{"compound": "Ge3As2Se6", "space_group": "R-3m", "method": "r2SCAN+rVV10", "net magnetization [μ_B/atom]": 0.0}
{"compound": "calcite-type FeBO₃", "method": "r²SCAN", "net magnetization [μ_B/atom]": 0.0}
{"compound": "LiCdBO₃", "space_group": "P1̄", "method": "r²SCAN", "net magnetization [μ_B/atom]": 0.0}
{"compound": "Ba₅SrO₆", "space_group": "C2/m", "method": "r²SCAN", "net magnetization [μ_B/atom]": 0.0}
{"compound": "HfNbInC", "space_group": "P3̄m1", "method": "r²SCAN", "net magnetization [μ_B/atom]": 0.0}
{"compound": "A-site-ordered perovskite YCu₃Cr₄O₁₂", "method": "r²SCAN", "net magnetization [μ_B/atom]": 0.0}
{"compound": "Al2CS", "space_group": "I-42d", "method": "r2SCAN+rVV10", "net magnetization [μ_B/atom]": 0.0}
{"compound": "Ca₂Ni₃O₈", "space_group": "C2/m", "method": "r2SCAN+rVV10", "net magnetization [μ_B/atom]": 0.0}